r2SCAN+rVV10 run on octafluorocyclobutane adsorbed on hydroxylated monoclinic HfO2(001), with 7.6 bridging OH per nm², coverage 0.95 per nm², intact finished: shortest bond from adsorbate F to surface Hf = 2.90 Å, largest change in C-F bond length on adsorption = 0.020 Å